| Formula | Symmetry | Functional | Remark | Energy cost of CO2 loss [eV per molecule] |
|---|---|---|---|---|
| Al1 C2 Na1 O6 | R-3 | HSE | - | 0.63 |
| C7 Mg6 Na2 O21 | P-3 | HSE | the crystal is unstable | 1.01 |